Computed values

With GGA-PBEsol, we obtain for ordered SrLaAgSe₀.₅S₂.₅ [Cm] (remark: doubtful) a mean high-frequency relative permittivity of 7.182 and a long-wavelength refractive index n∞ averaged over polarisation directions of 2.680.
Calculations on half-Heusler TaFeSb [F4̄3m] with r2SCAN+rVV10 yield a conduction-band effective mass of 0.35 m_0.
Calculations on Na₂LiO₉ [Imm2] with GGA-PBEsol yield a bulk elastic modulus of 31 GPa.
With LDA, we obtain for Zr2S2SeTe [P3m1] an average volume per atom of 23.5 Å³ per atom.
Calculations on Sr₆S₅Se [C2/m] ((001) biaxial strain, ε = +0.75%) with HSE yield an a of 7.497 Å, a lattice parameter b of 12.98 Å, a lattice parameter c of 7.409 Å, a density ρ of 3.742 g cm⁻³, a nearest-neighbor distance averaged over all atoms of 3.017 Å and a shortest Se–neighbor distance in the first coordination shell of 3.092 Å.
Calculations on ordered GeS₀.₄Se₀.₄Te₀.₂ [R3m] with TM (remark: doubtful: it includes the strain energy of another functional's geometry) yield a ΔEf of -0.17 eV per atom.
With HSEsol, we obtain for ZnGa3Al4 [Imm2] a calculated band gap of 0.00 eV.
With OFR2, we obtain for Pt₈B₃C [P4/mmm] a ΔEf of 0.15 eV per atom.
With GGA-PBEsol, we obtain for SrCd₃Ga [I4mm] an average volume per atom of 24.2 Å³ per atom.
With rVV10, we obtain for Zr3S3Se2Te [P3m1] an elastic constant C33 of 43.41 GPa, an elastic constant C44 of 10.25 GPa and an isotropic Poisson ratio (VRH) of 0.249.
When AgGaTe2 (I-42d) is measured, the formation enthalpy is -119.6 kJ/mol (298 K, EMF). Calculations on silver gallium telluride [P4̄m2] with r²SCAN yield a ΔEf of -0.31 eV per atom.
Calculations on In₃BP₄ [R3m] (cell parameters taken from Ga₃BP₄) with HISS (remark: doubtful) yield a calculated Eg (direct) of 0.942 eV.
Calculations on MoFe₂Rh [I4/mmm] with GGA-PBEsol (remark: without LO-TO splitting) yield a highest optical phonon frequency at Γ of 250 cm-1.
With GGA-PBEsol, we obtain for Ta₈CoSi₃ [P422] an average volume per atom of 15.7 Å³ per atom.
With HSEsol, we obtain for Ca3ZnAl3Ga2 [P-62m] a calculated band gap of 0.00 eV.
With GGA-PBEsol, we obtain for CdSb₂ [Pna2₁] a harmonic average of the effective mass of holes over crystal directions of 0.330 m_0, a G_Hill of 15.80 GPa, a modulus of elasticity (Hill average) of 41.66 GPa, an isotropic Poisson ratio (VRH) of 0.318 and a polycrystalline longitudinal sound velocity of 3.247 km/s.
With evGW@r2SCAN, we obtain for CsCl-type calcium telluride a calculated Eg (direct) of 1.256 eV.
Calculations on ε-Au₃In ((001) biaxial strain, ε = +0.75%) with r²SCAN (remark: without LO-TO splitting) yield a highest optical phonon frequency at Γ of 149 cm-1.
With r2SCAN+D3(BJ)-ATM, we obtain for MgLa₂HfO₆ [C2/m] a conduction-band effective mass of 1.14 m_0.
With LDA, we obtain for YMn₂GeSi [I4mm] (remark: doubtful: it includes the strain energy of another functional's geometry) a ΔEf of -0.56 eV per atom.
With GGA-PBEsol, we obtain for SrCa₂As₂ [P3̄m1] a ΔEf of -1.18 eV per atom.
With r²SCAN, we obtain for Be2SnSiP4 [I-4] a harmonic average of the effective mass of holes over crystal directions of 0.271 m_0.
With MACE-MPA-0 (machine-learned potential), we obtain for Ni₅Al [Cmmm] (remark: without LO-TO splitting) a highest optical phonon frequency at Γ of 299 cm-1.
With r2SCAN50, we obtain for W2SnS3Se3 [Cm] (-1.6% biaxial strain in the (001) plane) a calculated Eg (direct) of 2.812 eV.